Calculated properties

Si (Fd-3m) doped with 1.85 at.% substitutional N (9.2×10²⁰ cm⁻³), periodic array of neutral dopants, at the undoped r2SCAN lattice, site symmetry 3m, no spin-orbit coupling by HSE06 on r2SCAN geometries (remark: not checked against measurements; another form is close in energy, and other methods may prefer it) -> majority-spin energy shift due to doping of the lowest-lying state of the split conduction band bottom -0.034 eV, majority-spin spectral weight of the lowest CBM sublevel 75 %, doping-induced conduction band edge shift ΔEc for the second split level from the bottom (majority spin) 0.421 eV, spectral weight of the second-lowest level into which the conduction band edge splits (majority spin) 16 %